First-principles data

At the DFT-PBEsol level, the (11-20) surface of Zr2AlN (space group R-3m) (6.4 Å film) shows a near-Fermi-level density of states (DOS, window half-width ≈ 0.2 eV) of 0.628 states/eV per atom.
At the DFT-r2SCAN level, a Cl atom occupying a C lattice site in dimagnesium carbide (Mg$_{2}$C) (space group Fm$\bar{3}$m, No. 225) (1 in 16) shows a calculated max. energy gap near E$_{F}$ of 0.693 eV and a calculated ε(lowest unoccupied) − ε(highest occupied) of 0.000 eV.
According to DFT-PBEsol, the Ga$_{3}$Rh$_{4}$Sc(10$\bar{1}$0) surface (space group R$\bar{3}$m, No. 166) (5.0 Å film) has a near-Fermi-level density of states (DOS, window half-width ≈ 0.2 eV) of 0.618 states/eV per atom.
At the DFT-r2SCAN level, Gd substituting for Pb in alpha-PbO2 (space group Pbcn) (1 in 8) shows a calculated ε(lowest unoccupied) − ε(highest occupied) of 0.024 eV.
At the DFT-r2SCAN level, the ZnPdNbTi(110) surface (space group P4mm, No. 99) (5.9 Å film) shows a near-Fermi-level density of states (DOS, window half-width ≈ 0.2 eV) of 0.837 states/eV per atom.
At the DFT-r2SCAN level, a neutral vacant Cs site (10-fold site) in Cs$_{4}$SSe (space group R$\bar{3}$m, No. 166) (24-atom cell) shows a total spin moment per cell of 1 μB and a largest local spin magnetic moment μ$_{spin}$ of 0.154 μB.
According to DFT-r2SCAN, a neutral Zn-on-Tl antisite in ZnTlCl$_{3}$ (space group Cc, No. 9) (30-atom cell) has a total spin moment per cell of 1 μB and a largest local spin magnetic moment μ$_{spin}$ of 0.367 μB.
At the r²SCAN+rVV10 level, the CoV$_{10}$(110) surface (space group C2/m, No. 12) (7.7 Å film) shows a vacuum work function of 4.1 eV.
According to DFT-HSE06, Cs2RuF2Br4 (space group I4/mmm) has an atomic volume of 34 Å³/atom.
According to HISS, the PtLaGe$_{3}$(100) surface (space group P2/m, No. 10) (12.7 Å film) has a calculated band gap of 0.0 eV.
At the PET-MAD-S 1.6 (machine-learned potential) level, In$_{3}$MgLa$_{3}$Sr (space group R3m, No. 160) shows an atomic volume of 31 Å³/atom.
At the HLE16 level, the (11-20) surface of InAl4P4As (space group R3m) (7.9 Å film) shows an E$_{vac}$ − E$_{VBM}$ of 6.9 eV.